Computed values

trigonal CaCuBi in #157, neutral point defect Bi_Ca, 27-atom host supercell / r²SCAN / calculated E_LUMO − E_HOMO 0.000 eV
InGa7P2As6 in Cmm2, neutral As-on-Ga antisite (site 1 of 5), 32-atom cell / r²SCAN / calculated E_LUMO − E_HOMO 0.000 eV
rhombohedral In₄GaAl₃Sb₈ in #160, neutral point defect V_Sb (next to 1 Ga and 3 In), 32-atom host supercell / mTASK / calculated E_LUMO − E_HOMO 0.000 eV
trigonal InGa₇Te₂Se₆ in #156, neutral point defect Inᵢ, 48-atom host supercell / DFT-LDA / calculated E_LUMO − E_HOMO 0.000 eV